crystal & space group & theory & remark & magnetic moment [μB per atom] & lab value \\
\hline
VTi₄Si₃ & I4/mcm, #140 & r²SCAN & - & 0.00 & - \\
spinel CoFe2O4 & Fd-3m & r²SCAN+rVV10 & - & 0.97 & saturation moment per atom 0.529 μB (spinel) \\
MoVZn₂O₆ & R3, #146 & r²SCAN & - & 0.30 & - \\
rock-salt GaN & Fm-3m & r²SCANh & - & 0.00 & - \\
Li₄TiO₄ (lithium orthotitanate) & Cmcm, #63 & HSE & - & 0.00 & - \\
GaInCoAc₆ & Immm, #71 & r²SCAN & - & 0.00 & - \\
Al₄Ru₅Ce & C2/m, #12 & GGA-PBE & - & 0.00 & - \\
AtIBr & P1̄, #2 & r²SCAN+rVV10 & - & 0.00 & - \\
Cu₄TlSe₃ & P4/mmm, #123 & r²SCAN & - & 0.00 & - \\
CuCaO₂ & Cmmm, #65 & r²SCAN & - & 0.00 & - \\
Si & Ibam & GGA-PBE & - & 0.00 & - \\
Ni₈Li₃Si₄O₂₀ & P1̄, #2 & r²SCAN+U & the magnetic order is undecided & 0.31 & - \\
CuZr₂ & P6̄2m, #189 & r²SCAN & - & 0.00 & - \\
ilmenite-type calcium stannate & - & r²SCANh & - & 0.00 & - \\
RhLa₂As₂ & P6₃/mmc, #194 & r²SCAN & - & 0.00 & - \\
CaEu2F6 & P-62m & r²SCAN & - & 1.56 & - \\
AuScSb & F4̄3m, #216 & r²SCAN & - & 0.00 & - \\
PdK₂P₂ & Immm, #71 & GGA-PBE & - & 0.00 & - \\
Rh2PbBi & P-6m2 & r²SCAN & - & 0.00 & - \\
CuFeSe₂ (copper iron selenide) & P4̄2m, #111 & GGA-PBE & - & 0.00 & - \\
La4Pt3Ge4 & Cm & r²SCAN & - & 0.00 & - \\
ordered Rb₂.₅Na₀.₅P & P6̄m2, #187 & LAK & - & 0.00 & - \\
Ag3Zn4Fe3S10 & Pmm2 & r²SCAN & - & 0.00 & - \\
SnNi₄P₃ & Pmn2₁, #31 & r²SCAN & - & 0.00 & - \\
Zr₂FeSrCs₂F₁₄ & Amm2, #38 & r²SCAN+U & the magnetic order is undecided & 0.20 & - \\
CdCsAs & P4/nmm, #129 & HSEsol & - & 0.00 & - \\
Al₂Se₃ (aluminum selenide) & Cmc2₁, #36 & HSE & - & 0.00 & - \\
ordered Na₁.₆Li₀.₄O & R3̄m, #166 & r²SCAN & - & 0.00 & - \\
Mn₃Cs₂S₄ & Ibam, #72 & r²SCAN & - & 0.00 & - \\
PdBaH₃ & P6₃/mmc, #194 & r²SCAN & - & 0.00 & - \\
LuSCl & P4₂/mmc, #131 & r²SCAN+rVV10 & - & 0.00 & - \\
WMnBr₄ & P1, #1 & r²SCAN+U+rVV10 & - & 0.00 & - \\